formula; space group; system; functional; remark; substitutional energy [eV]
tetragonal lead tetroxide; P4_2/mbc; Cd_Pb (6-fold site), 1/12 substitution; WC; doubtful: it includes the strain energy of another functional's geometry; 1.8
rhombohedral Cd5Hg3S4Se4; R3m; Cl_Se (site 2 of 4), 1/12 substitution; DFT (LDA); doubtful: it includes the strain energy of another functional's geometry; -0.3
tetragonal Y3Si2; P4/mbm; La_Y (4-fold site), 1/18 substitution; PET-OMat-S (machine-learned potential); -; 0.7
Cs5AuAs2; R-3m; Cd substituting for Au, 1 in 4; PET-OMat-S (machine-learned potential); -; 0.9
tetragonal CrTi3C2N2; P4mm; B_C (next to 1 Cr and 5 Ti), 1/8 substitution; MACE-MPA-0 (machine-learned potential); -; 1.0
orthorhombic copper(I) tetrathiophosphate; Pmn2_1; Sb_S (site 1 of 3), 1/16 substitution; r2SCAN+D3(BJ)-ATM; -; 2.3
orthorhombic Ag2TeSe4; Pbam; As_Se (2-fold site), 1/16 substitution; DFT-HSE06; doubtful: the cells may differ in a second way, such as a distortion that only some of them made, so their differences needn't come from the stated change; -0.4
hexagonal LaPdNi3B; P6/mmm; Co_Ni, 1/18 substitution; DFT-r2SCAN; -; 0.5
Ti2NbVO8; Immm; Ru substituting for Ti, 1 in 8; vdW-DF2; doubtful: it includes the strain energy of another functional's geometry; 5.8
triclinic Sc3S4; P-1; Te_S (5-fold site), 1/16 substitution; DFT-r2SCAN; -; 2.0
orthorhombic Ni3Al2; Fdd2; Pt_Ni (site 1 of 2), 1/18 substitution; DFT-PBEsol; -; -0.5
1T-silicon ditelluride; -; Cu_Si, 1/9 substitution; PET-OMat-S (machine-learned potential); doubtful: it includes the strain energy of another functional's geometry; 0.2